Simulation summary

Q: What does r2SCAN on HSE06 geometries give for Mg$_\text{Hf}$-W$_\text{Hf}$ in monoclinic hafnium oxide (charge -2, spin 1, about C1 symmetry, nucleus: Hf with 7 O at 2.06 to 2.25 Å, 3.41 Å from the atom with the most spin) (remark: hardly checked against measurements for such a metal; the isotropic part lacks core polarization)?
A: The isotropic ¹⁷⁷Hf hyperfine coupling a is 8.15 MHz and the axial ¹⁷⁷Hf hyperfine coupling b (A∥ = a + 2b) is -0.23 MHz.

Q: What does rev-vdW-DF2 give for the reaction Ir(cyclo[CCH2CH2CHCHCH2CH2CH])* → Ir* + cyclo[CCH2CH2CHCHCH2CH2CH]* on Ir(111) precovered with 3.9 N per nm² (1.03 nm² cell) (remark: this method puts whole depositions too far uphill; the layer rearranges into a higher form than its reference, and a lower one may exist)?
A: The reaction energy (each species adsorbed separately) is 1.52 eV.

Q: What does rev-vdW-DF2 give for an ordered monolayer of the amine C12H27N (R-NH2 → RNH2*, R = dodecyl) on clean TiC(100) (4.29 molecules per nm², 2 per cell) (remark: this kind of calculation missed its lab check; such tilts were far too large)?
A: The mean tilt of the tails from the surface normal is 41 degrees.

Q: What does HSE06 give for the near-interfacial P_Si defect with H incorporated in Si$_{4}$O$_{5}$N$_{2}$-on-Si(001) (3.5 Å into the Si from interface 1) (remark: one site in one model; not checked against measurements)?
A: The binding energy (positive if bound) relative to a free H atom (charge +1 before and after) is 0.95 eV.

Q: What does r2SCAN on HSE06 geometries give for C$_\text{Si}$-N$_\text{C}$ in 4H-silicon carbide (4H polytype, charge 0, spin 1/2, on the hexagonal site of C and the quasi-cubic site of Si, about Cs symmetry, nucleus: Si with 4 C at 1.87 to 1.90 Å, 2.66 Å from the atom with the most spin, mean of 2 alike)?
A: The net spin on the atom (in its Voronoi cell) is 0.035 electrons.

Q: What does r2SCAN ΔSCF on HSE06 geometries give for an O atom (bonded to 2 Si at 1.60 to 1.62 Å with an angle of 131°; 2.3 Å from the defect's centre; 3.8 Å into the amorphous SiO2 from the interface) at an O vacancy with added 2 F (charge 0; 5.3 Å into the amorphous SiO2 from the interface) in a stack of amorphous InGaZnO$_{4}$ capped with amorphous SiO$_{2}$ (model no. 2) (remark: atoms' shifts narrowly missed their lab check; one small model of the interface)?
A: The core-level O 1s binding-energy shift (relative to the same atom without the defect) is 0.34 eV.

Q: What does r2SCAN+rVV10//rev-vdW-DF2 give for TiCl4 adsorbed on Al-terminated γ-TiAl(110) precovered with 8.8 CH3 per nm² (1.37 nm² cell) (remark: the same calculation in rev-vdW-DF2 missed its lab check on clean surfaces; the surface itself rearranges; the layer rearranges into a higher form than its reference, and a lower one may exist; the layer has a lower arrangement that the search missed; the search may have missed a lower arrangement of the layer; may include a further rebuilding of the surface; the layer is metastable; the slab's lower magnetic state isn't used)?
A: The adsorption energy (negative if bound) is -1.73 eV and the change in adsorption energy from the clean surface (positive if weaker) is 0.90 eV.

Q: What does HISS give for an As vacancy plus O close to the interface between Al$_{2}$O$_{3}$ and the cation-terminated (001) face of In$_{0.5}$Ga$_{0.5}$As (2.0 Å into the In0.5Ga0.5As from interface 1, the upper cation-terminated (001) face of In0.5Ga0.5As against Al2O3) (remark: one site in one model; includes a wider rearrangement of the stack; not checked against measurements)?
A: The binding energy (positive if bound) relative to a free O atom (charge +1 before and after) is 5.67 eV, the binding energy (positive if bound) relative to a free O atom (charge 0 before and after) is 5.30 eV, the binding energy (positive if bound) relative to a free O atom (charge -1 before and after) is 5.21 eV, the binding energy (positive if bound) relative to a free O atom (Fermi level at the VBM of In0.5Ga0.5As) is 5.67 eV, the binding energy (positive if bound) relative to a free O atom (Fermi level at mid-gap of In0.5Ga0.5As) is 5.67 eV and the binding energy (positive if bound) relative to a free O atom (Fermi level at the CBM of In0.5Ga0.5As) is 5.65 eV.

Task: estimate the PBEsol result for Rh randomly substituted for Ti in titanium disilicide [#70] (11.9 per 100 lattice sites, or 36% of the Ti sites).
Answer: root-mean-square displacement of the atoms from their lattice sites 0.11 Å and largest principal strain against the perfect crystal at equal volume (in any cell, uncertain by up to 2 points) 2.8 %

Q: What does r2SCAN+rVV10 + harmonic transition-state theory on rescaled rev-vdW-DF2 geometries and vibrations give for fluorine in-diffusion at the Ru/Si-terminated CsCl-type RuSi(110) surface (1.4 F atoms/nm², from its most stable site on the surface to that up to 2.15 Å deep) (remark: not checked against measurements; the shallow and deep sites lie at nearly one depth; rough, as the saddle is mainly a motion of other atoms; the saddle leads to a state with a displaced host atom)?
A: The log10 of the rate constant in s⁻¹ (200 °C) is -46.6, the log10 of the rate constant in s⁻¹ (300 °C) is -36.4 and the log10 of the rate constant in s⁻¹ (400 °C) is -29.2.

Q: What does r2SCAN+rVV10 give for a single cobalt adatom on Cu(111) whose surface layer is a quarter Pb (remark: not checked against measurements; the added element's arrangement is assumed)?
A: The hopping diffusion barrier in the easiest direction is 0.590 eV and the barrier for exchange with a surface atom is 1.050 eV.

Task: estimate the r2SCAN+rVV10 result for the reaction Si-O + HF → Si-F + H-O of one molecule with one Si-O bond in non-crystalline Y$_{2}$Si$_{2}$O$_{7}$ (at one 1.67 Å bond picked as typical, with the attacked Si bonded to 4 O, and the leaving O to 2 Si at an angle of 123° to the bond, before the molecule comes) (remark: a learned potential made the glass).
Answer: Bader charge of the attacked Si 3.22 e and Bader charge of the leaving O -1.66 e

Q: What does optB88-vdW on rev-vdW-DF2 geometries give for an ordered monolayer of the thiol C6HF5S (R-SH → RS* + ½ H2, R = pentafluorophenyl) on adsorbate-free Mo(110) surface (3.58 molecules per nm², 2 per cell) (remark: not checked against measurements)?
A: The reaction energy per molecule (from the uncoated surface and the gas, negative if favourable) is -2.84 eV.

Q: What does r2SCAN-D4/SMD//B3LYP-D4 give for the aqueous cleavage of the Si-H bond of SiH(SiH3)2-H (a cluster model of silicon) by F⁻ (6 further explicit waters, etchant at 1 mol/L, associative path) (remark: this method missed its lab check)?
A: The Gibbs energy barrier at 25 °C (largest rise from the reactants or any minimum reached first) is 94.9 kJ/mol and the log10 of the Eyring rate per bond in s⁻¹ (25 °C, 1 mol/L of etchant) is -3.8.

Q: What does HSE06 ΔSCF on r2SCAN+rVV10 geometries give for an Al atom (in CH3Al; bonded to C, and to 3 O of the surface) of reacted AlMe3 (split into CH3Al (on O), CH3 (on O) and CH3CuO (with CuO from the slab, with no bond to the surface)) on pristine Cu$_{2}$O(111) (coverage 0.81 per nm²) (remark: its lab check passed, but had no case like this; another termination may be more stable; the surface is metastable, as it has a lower form; includes a rearrangement of the slab; its calibration, in a metal, may not carry over; other products may be lower)?
A: The core-level Al 2p3/2 binding energy (from the vacuum level of the adsorbate-free surface, calibrated to one measured line) is 78.44 eV.

Q: What does binary-encounter-Bethe (BEB) theory on G0W0 levels//ωB97X-D3(BJ) give for gaseous PCl2(NiPr2) (name: dichloro(diisopropylamino)phosphine) (remark: not checked against measurements)?
A: The total electron-impact ionization cross section at 10 eV is 0.174 Å², the total electron-impact ionization cross section at 12 eV is 0.955 Å², the total electron-impact ionization cross section at 15 eV is 4.04 Å², the total electron-impact ionization cross section at 20 eV is 10.9 Å², the total electron-impact ionization cross section at 30 eV is 20.8 Å² and the total electron-impact ionization cross section at 50 eV is 28.6 Å².

Task: estimate the TASK result for substitutional C on an O site with added H near the amorphous HfO$_{2}$/amorphous In$_{3}$GaZn$_{2}$O$_{8}$ interface (0.5 Å into the amorphous In3GaZn2O8 from interface 1) (remark: one site in one model; the glass itself may hold the carrier; the passivant doesn't stay bonded at the defect; the defect moves or rebonds away from this site; includes a wider rearrangement of the stack; the same calculation in HSE06 missed its lab check).
Answer: transition level above valence band of amorphous In3GaZn2O8 (+7/+3) 1.68 eV

Task: estimate the PBE0-D3(BJ)//ωB97X-D3(BJ) result for the reactant complex of the gas-phase protolysis InCl3 + CH3CH(CH3)OH → In(CH3CH(CH3)O)Cl2 + HCl (singlet) (remark: not checked against measurements).
Answer: enthalpy at 298 K relative to the separated reactants -97.8 kJ/mol

Q: What does rev-vdW-DF2 give for H* on F-precovered, Si-terminated tetragonal WSi$_{2}$(112) (14.5 F/nm²) (1.24 nm² cell) (remark: the surface itself rearranges; the layer rearranges into a lower form than its reference; the layer has a lower arrangement that the search missed; may include a further rebuilding of the surface)?
A: The net Bader charge on the adsorbate is -0.53 e, the work function change on adsorption is 0.01 eV and the highest harmonic wavenumber of the adsorbate is 1459 cm-1.

Q: What does r2SCAN+rVV10 give for wurtzite GaN with Zn on 8.33% of the cation sites and Ti on 8.33% of the cation sites ((0001) film at +2% biaxial strain, one quasi-random Ga40Zn4Ti4N48 cell, uniform polarization reversal through the layered hexagonal structure)?
A: The mean travel of the anions relative to the cations is 1.186 Å and the effective charge of an anion over its travel is -3.07 e.

Task: estimate the LAK on r2SCAN geometries result for a Zn atom (bonded to 4 O; 3.53 Å from the defect) at an O vacancy holding one H (charge -1; as H on metal; the missing O was bonded to 3 In and 1 Zn; nearest metals In at 1.9 Å, In at 2.1 Å, In at 2.6 Å, Zn at 2.7 Å and In at 2.9 Å) in amorphous indium zinc oxide with an atomic In:Zn ratio of 2:1 (remark: such values missed their lab check; a learned potential made the glass; it may ionize in a larger cell; metals trap two of the electrons, and in HSE06 such forms are almost never as stable as charge +1).
Answer: quadrupole coupling C_Q of ⁶⁷Zn 43.9 MHz

Q: What does r2SCAN on HSE06 geometries give for Fe$_\text{Ge}$ in α-germanium (at the measured lattice, charge -2, spin 2, about D2d symmetry, nucleus: Ge with 4 Ge at 2.44 to 2.46 Å, 3.97 Å from the atom with the most spin, mean of 8 alike) (remark: the isotropic part lacks core polarization)?
A: The isotropic ⁷³Ge hyperfine coupling a is -4.13 MHz and the axial ⁷³Ge hyperfine coupling b (A∥ = a + 2b) is -0.27 MHz.

Q: What does binary-encounter-Bethe (BEB) theory on Hartree-Fock orbitals with an ωB97M-V threshold give for gaseous GaF2I (name: difluoroiodogallium) (remark: this method missed its lab check)?
A: The peak total electron-impact ionization cross section is 8.62 Å².

Task: estimate the PBEsol result for Ti randomly substituted for Ta in tantalum [#229] (25.0 per 100 lattice sites).
Answer: density of states at the Fermi level 1.6 states/(eV atom)